PBEsol predicts that the fluorite-type PtGa$_2$ (110) surface (8.4 Å thick film) has a mean NN distance of 2.529 angstrom, a distance between the top and bottom atomic planes of the slab of 6.211 angstrom and a min. internuclear distance of 2.523 angstrom.

r2SCAN predicts that a neutral C-on-Si antisite (site 3 of 3) in Ge2Si3C3Sn2 (P3m1) (30-atom cell) has a maximum atomic displacement in the host lattice of 0.298 angstrom.

r2SCAN+SOC predicts that intermetallic Th$_4$CdCu (I422) has a DOS within ~0.4 eV of E$_F$ of 1.092 states/eV per atom.

SevenNet-l3i5 (machine-learned potential) predicts that ordered NiGe$_{0.5}$Si$_{0.5}$ (Pmc2$_1$) has a cell volume per atom of 12.8 A^3/atom.

PBE gives potassium bismuthate (R$\bar{3}$) (remark: doubtful) an orientationally averaged effective hole mass (harmonic average) of 4.425 m_e.

PBE gives the (110) surface of ZrTiSi4 (F222) (4.3 Å film) a mean NN distance of 2.477 angstrom, a distance between the top and bottom atomic planes of the slab of 3.066 angstrom and a min. internuclear distance of 2.399 angstrom.

r2SCAN gives a neutral Sn-on-I antisite in Cs2SnI6 (Fm-3m) (36-atom cell) (remark: doubtful: the moment doesn't fit the electron count, so bands are partly filled on this k-mesh) a total magnetization of the cell of 0.501 Bohr magnetons and a maximum local spin moment of 0.041 Bohr magnetons.

SevenNet-0 (machine-learned potential) predicts that a neutral arsenic vacancy (site 1 of 4) in ordered InP$_{0.2}$As$_{0.8}$ (Cm) (30-atom supercell, elemental reference states) has a defect formation energy of 1.50 eV.